Simulation summary

| crystal | space group | case | functional | result |
|---|---|---|---|---|
| Ir1 Ru1 | P6̄m2 | - | r²SCAN | formation energy per atom 0.0 eV per atom |
| Zr3O4Te2 | I4/mmm | - | HSE06 | computed band gap 1.4 eV |
| monoclinic HfO2 | P21/c | interstitial Li | the study of a defect (r2SCAN, against HSE06's band edges, with one trapped carrier's self-interaction removed) | mid-gap defect formation energy in the most favourable chemical-potential limit -0.41 eV; interstitial formation energy at mid-gap (elemental reference) -0.89 eV |
| Ga4 Gd1 Na1 | P6̄m2 | - | r²SCAN | elastic shear modulus 53 GPa; tensile modulus 124 GPa |
| In16 S48 Sc15 Zr1 | P1 | - | r2SCAN+rVV10 | computed band gap 0.3 eV |
| AgCuHgSnSe4 | I-4 | - | r²SCAN | elastic shear modulus 16 GPa; tensile modulus 45 GPa |
| B6 Ba2 O12 Pb1 | R3̄ | - | DD-r2SCANH with spin-orbit coupling | bandgap difference (lowest direct − fundamental, DD-r2SCANH) 0.19 eV |
| ZnNiW2O8 | P2/c | neutral O vacancy | r2SCAN+U | change in total cell magnetization due to one vacancy 2 μ_B |
| ZnMn3O7·3H2O | R-3 | (0001) surface | HSE06, as a correction to r2SCAN+U+rVV10 | HSE06 ionization potential 7.02 eV; depth of the HSE06 conduction band edge below the vacuum level at the most stable surface 3.38 eV |
| Ag2 Ge1 Se4 Sr1 | I222 | - | r²SCAN | elastic shear modulus 15 GPa; tensile modulus 40 GPa |
| Y2MgCo2 | Immm | - | r²SCAN | elastic shear modulus 29 GPa; tensile modulus 77 GPa |
| Ga1 Ir2 Ta1 | P4/mmm | (001) surface | r²SCAN | surface energy 2.0 J/m^2 |